DFT results

MoBr2 on Mo(110) with 6.2 preadsorbed Br atoms per nm², 1.12 nm² surface supercell / RPBE//rev-vdW-DF2 (remark: the same calculation in rev-vdW-DF2 missed its lab check on clean surfaces) / formation energy (against Mo(s), HBr(g) and H2(g)) -0.22 eV / change in adsorption energy from the clean surface (positive if weaker) 2.25 eV
interstitial O in amorphous In2O3, at a site where it rests at charge 0 as a peroxide ion, with O bonded to In at 2.20 Å, In at 2.49 Å, In at 2.58 Å, In at 2.65 Å, and O bonded to In at 2.21 Å, In at 2.27 Å, In at 2.31 Å, Fermi level at the conduction band minimum, against ½O2 / hybrid DFT (HSE06) (remark: a learned potential made the glass; not checked against measurements, and a related check on crystals missed; one site in one model) / formation energy (charge -2) -0.16 eV
C2H5 on Rh(111) with 9.9 preadsorbed F atoms per nm², 1.01 nm² surface supercell / r2SCAN+rVV10//rev-vdW-DF2 (remark: the same calculation in rev-vdW-DF2 missed its lab check on clean surfaces; the slab's lower magnetic state isn't used) / formation energy (against CH4(g) and H2(g)) 0.85 eV / change in adsorption energy from the clean surface (positive if weaker) -0.10 eV
CCHCHCHCC adsorbed on Ir(111) precovered with 3.9 N per nm², 1.03 nm² cell / rev-vdW-DF2 (remark: this method missed its lab check on clean surfaces) / formation energy (against CH4(g) and H2(g)) 7.21 eV / change in adsorption energy from the clean surface (positive if weaker) 0.94 eV
RuH(PF3)4 adsorbed on Al/Ru-terminated RuAl(110) / RPBE//rev-vdW-DF2 (remark: the same calculation in rev-vdW-DF2 missed its lab check) / formation energy (against Ru(s), HF(g), PH3(g) and H2(g)) -6.07 eV
an O vacancy near the interface of Al2O3 on Si(001), 0.5 Å into the amorphous Al2O3 from interface 2, the lower (001) face of Si against Al2O3, at a site bonded to 1 Al + 1 Si, Fermi level at the VBM of Si, against O2 molecules / hybrid DFT (HSE06) (remark: one site in one model; includes a wider rearrangement of the stack; not checked against measurements) / formation energy (charge +1) 5.86 eV
interstitial O near the a-Al2O3/a-In3GaZn2O8 interface, on the amorphous Al2O3 side of interface 1 at 5.6 Å, 1 Al + 1 O neighbours in the 0 state and 3 Al in the -2 state, Fermi level at the valence-band maximum of amorphous In3GaZn2O8, isolated O2 molecules as reservoir / hybrid DFT (HSE06) (remark: one site in one model; the defect moves or rebonds away from this site; its depth differs with its charge; not checked against measurements) / formation energy (charge -1) 3.24 eV
SiH3SiHSiH3 adsorbed on Sc/Si-terminated ScSi(010) (axes c < a < b) / optB88-vdW//rev-vdW-DF2 (remark: the same calculation in rev-vdW-DF2 missed its lab check) / formation energy (against SiH4(g) and H2(g)) -1.85 eV
interstitial Fe atom close to the interface between SiO2 and Si(001) (model no. 2), 1.5 Å into the Si from interface 1, bonded to 4 O at charge +2, bonded to 6 Si at charge -2, Fermi level at the VBM of Si, against bcc Fe / hybrid DFT (HSE06) (remark: one site in one model; includes a wider rearrangement of the stack; the defect moves or rebonds away from this site; its depth differs with its charge; a hybrid's energy for a metal is a doubtful reference; not checked against measurements) / formation energy (charge +2) 0.90 eV
Hf(NH3)Br2 adsorbate on the Hf/N-terminated HfN(100) facet / rev-vdW-DF2 (remark: this method missed its lab check) / formation energy (against Hf(s), HBr(g), NH3(g) and H2(g)) -5.28 eV
B on Si's site near the interface of SiO2 on Si0.75Ge0.25(001) strained to Si, 1.1 Å into the amorphous SiO2 from interface 1, at a site bonded to 4 O, Fermi level at the VBM of Si0.75Ge0.25, against α-rhombohedral B and Si / hybrid DFT (HSE06) (remark: one site in one model; not checked against measurements) / formation energy (charge -1) 2.50 eV
H_i close to the Si(111)–Si3N4 boundary, 2.4 Å deep on the Si side of interface 1, 1 Si bonds for q = +1, 1 Si bonds for q = -1, EF = E_VBM(Si), μ from H2 molecules / hybrid DFT (HSE06) (remark: one site in one model; not checked against measurements) / formation energy (charge +1) -0.32 eV / formation energy (charge 0) 1.34 eV / formation energy (charge -1) 2.26 eV
interstitial H near the interface of ZrO2/SiO2 on Si(001), 0.7 Å into the amorphous SiO2 from interface 1, the upper (001) face of Si against SiO2, bonded to 2 Si at charge +1, bonded to 1 Zr at charge -1, Fermi level at the VBM of Si, against H2 molecules / hybrid DFT (HSE06) (remark: one site in one model; its depth differs with its charge; not checked against measurements) / formation energy (charge +1) 0.51 eV / formation energy (charge -1) 0.77 eV
adsorbed CNH on Al-terminated Ni2Al3(10-11) / r2SCAN+rVV10//rev-vdW-DF2 (remark: the same calculation in rev-vdW-DF2 missed its lab check) / formation energy (against CH4(g), NH3(g) and H2(g)) 1.52 eV
interstitial Ga near the interface of amorphous Al2O3 on amorphous InGaZn4O7, 0.2 Å into the amorphous Al2O3 from interface 1, bonded to 4 O at charge +3, bonded to 3 O + 2 Zn at charge +1, Fermi level at the VBM of amorphous InGaZn4O7, against α-Ga / DFT (r2SCAN) (remark: one site in one model; not checked against measurements) / formation energy (charge +2) -2.00 eV / formation energy (charge +1) -0.81 eV
O-vacancy defect near the interface of an amorphous La2O3 film on amorphous SiO2, 4.0 Å deep in amorphous La2O3 measured from interface 2, site bonded to 4 La atoms, Fermi level at its own VBM, O2 molecules as reservoir / hybrid DFT (HSE06) (remark: one site in one model; the defect moves or rebonds away from this site; not converged with the cell's size; a lower structure may be missing; not checked against measurements) / formation energy (charge +2) -2.10 eV
CH3C(C)CH3 adsorbate on D0₂₃-type ZrAl3(110), Al termination / optB88-vdW//rev-vdW-DF2 (remark: the same calculation in rev-vdW-DF2 missed its lab check) / formation energy (against CH4(g) and H2(g)) 3.22 eV
a Si vacancy near the interface of SiO2 on 4H-SiC(1-100), 5.6 Å into the 4H-SiC from interface 2, at a site bonded to 4 C, Fermi level at the VBM of 4H-SiC, against Si / hybrid DFT (HSE06) (remark: one site in one model; not checked against measurements) / formation energy (charge -1) 9.45 eV / formation energy (charge -2) 11.93 eV / formation energy (charge -3) 14.77 eV / formation energy (charge -4) 18.13 eV
CHCHCHCHCHC adsorbate on Pt(111) / r2SCAN+rVV10//rev-vdW-DF2 (remark: the same calculation in rev-vdW-DF2 missed its lab check) / formation energy (against CH4(g) and H2(g)) 6.01 eV
vacant oxygen site near the boundary between amorphous SiO2 and the (-201) face of β-phase Ga2O3, 5.8 Å into the amorphous SiO2 from interface 2, at a site bonded to 2 Si, Fermi level at the VBM of β-Ga2O3, against O2 molecules / HISS (remark: one site in one model; not converged with the cell's size; not checked against measurements) / formation energy (charge +2) -0.52 eV / formation energy (charge +1) 3.72 eV
a Ga vacancy near the interface of SiO2 on the polar faces of Al0.25Ga0.75N, 3.9 Å into the Al0.25Ga0.75N from interface 2, the N face, (000-1), of Al0.25Ga0.75N against SiO2, at a site bonded to 4 N, Fermi level at the VBM of Al0.25Ga0.75N, against α-Ga / HISS (remark: one site in one model; a broken-symmetry spin state; a hybrid's energy for a metal is a doubtful reference; not checked against measurements) / formation energy (charge +1) 6.50 eV
CH3O adsorbed on Ru(10-15) precovered with 0.6 cymene per nm², 1.69 nm² cell, cymene: p-cymene / rev-vdW-DF2 (remark: this method missed its lab check on clean surfaces; the search may have missed a lower arrangement of the layer) / formation energy (against CH4(g), H2O(g) and H2(g)) -0.06 eV
an interstitial N2 molecule in amorphous In-Zn oxide (In:Zn = 1:3), at a site beside a void where it rests at charge 0 as an N2 molecule, with N bonded to In at 2.47 Å, and N bonded to Zn at 2.18 Å, Fermi level at the conduction band minimum, against N2 gas / HSE06 (relaxed in HSE06) (remark: a learned potential made the glass; not checked against measurements; without dispersion; one site in one model; includes a lasting rearrangement of the glass) / formation energy (charge 0) 1.88 eV
interstitial O in amorphous InGaZnO4 (cooled at 270 K/ps), at a site where it rests at charge 0 as a peroxide ion, with O bonded to In at 2.15 Å, In at 2.21 Å, Zn at 2.36 Å, and O bonded to Zn at 1.99 Å, Zn at 2.12 Å, Fermi level at the conduction band minimum, against ½O2 / hybrid DFT (HSE06) (remark: a learned potential made the glass; not checked against measurements, and a related check on crystals missed; one site in one model) / formation energy (charge 0) 0.71 eV / formation energy (charge -2) -1.07 eV